Simulation summary

Within DFT (LDA), monoclinic Ga₂AsSb (Cm) (uniaxial [100] strain of -3%) is found to have a strain energy Es of 8.186 meV atom⁻¹ and a uniaxial tensile stress (negative in compression) of -3.529 GPa.
trigonal RhNaS₂ (P3̄m1) (uniaxial [112̄0] strain of +2%) was studied in SevenNet-0 (machine-learned potential), where its strain energy Es equals 1.620 meV atom⁻¹ and its uniaxial tensile stress (negative in compression) equals 1.435 GPa.
trigonal Ga₄B₂As₃Sb₃ (P3m1) (biaxially strained by +1.5% in the (0001) plane) was studied in rSCAN (remark: doubtful: the cell isn't fully relaxed), where its strain energy Es equals 4.581 meV atom⁻¹ and its average in-plane stress (σxx + σyy)/2 (tensile > 0) equals 2.095 GPa.
SnSiO4 (Cmmm) (+1% uniaxial strain along [001]) was studied in DFT-PBEsol, where its strain energy Es equals 1.131 meV atom⁻¹ and its uniaxial tensile stress (negative in compression) equals 3.615 GPa.
Within PET-OMAD-S (machine-learned potential), SrHfO3 (R-3) (-1% biaxial strain in the (0001) plane) is found to have a strain energy Es of 2.535 meV atom⁻¹ and an average in-plane stress (σxx + σyy)/2 (tensile > 0) of -2.865 GPa.
tetragonal CuK₄CsO₂Se (P4/mmm) (uniaxial [001] strain of -1.5%) was studied in DFT-r2SCAN, where its strain energy Es equals 1.189 meV atom⁻¹ and its uniaxial tensile stress (negative in compression) equals -0.897 GPa.
Within PET-MAD-S 1.6+D3(BJ) (machine-learned potential), stannite Cu2HgSnSe4 (I-42m) (+4.5% shear strain between [001] and [110]) is found to have a strain energy Es of 4.226 meV atom⁻¹ and a τ_shear of 1.274 GPa.
Within CAM-B3LYP, CsSnGaF6 (P1) (-3.6% uniaxial strain along [001]) is found to have a strain energy Es of 1.187 meV atom⁻¹ and a uniaxial tensile stress (negative in compression) of -0.533 GPa.